Calculated properties

Crystal & Symmetry & System & Method & Remark & γ$_{surf}$ [J/m^2] & experiment \\
\hline
NaBi & P4/mmm & (101) surface, 8.5 Å film & r²SCAN+rVV10 & doubtful: it includes the strain energy of another functional's geometry & 0.42 & - \\
(11$\bar{2}$0) LuO$_{3}$Y surface & P3m1, #156 & d$_{slab}$ = 5.4 Å & revPBE & doubtful: it includes the strain energy of another functional's geometry & 1.39 & - \\
(11$\bar{2}$0) AlNaSSe surface & R3m, #160 & d$_{slab}$ = 12.6 Å & DFT-PBE & doubtful: it includes the strain energy of another functional's geometry & 0.35 & - \\
(110) bcc tantalum surface & - & d$_{slab}$ = 7.0 Å & PET-MAD-S 1.6 (machine-learned potential) & - & 2.58 & Ta (bcc, Im-3m): mean surface energy 2.8 J/m² \\